With RPBE on rescaled r²SCAN geometries, we obtain for interstitial He diffusion in hexagonal TaN (P-62m, No. 189) (remark: not checked against measurements) an activation barrier for 3D migration neglecting zero-point vibrational energy of 2.46 eV and an activation energy for three-dimensional migration including r2SCAN zero-point energy of 2.50 eV.
Calculations on F migration by the interstitial mechanism in W2C (P-31m) with r²SCAN (remark: not checked against measurements; reaching this path from the most stable site may cost more) yield an activation barrier for 3D migration neglecting zero-point vibrational energy of 2.40 eV and a zero-point-corrected energy barrier to three-dimensional migration of 2.44 eV.